Calculated properties

[HSE06 on r²SCAN geometries] cubic Si (space group Fd3̄m), S interstitial at the Lomer dislocation, Burgers vector 1/2⟨110⟩, line along ⟨110⟩, glide plane (001), core structure: 5/7 ring, one defect per 15.4 Å of line (remark: the same calculation in r2SCAN missed its lab check; the crystal between the cell's cores is strongly sheared): binding energy to the dislocation (positive if they attract, Fermi level 0.23 eV above the valence band) = 2.80 eV, binding energy to the dislocation (positive if they attract, Fermi level 0.93 eV above the valence band) = 2.80 eV
[HSE06 on r²SCAN geometries] hexagonal GaN (space group P6₃mc), magnesium interstitial at an a-type edge dislocation threading along [0001], Burgers vector 1/3⟨11-20⟩, line along [0001], glide plane (1-100), core structure: 5/7 ring, one defect per 10.4 Å of line (remark: the same calculation in r2SCAN missed its lab check in Si; the core shifts or is rebuilt, so it depends on the defects' spacing): binding energy to the dislocation (positive if they attract, Fermi level 51% of the way up the gap, charge 0 at the core and +2 in the bulk) = 4.07 eV, binding energy to the dislocation (positive if they attract, charge +2) = 3.46 eV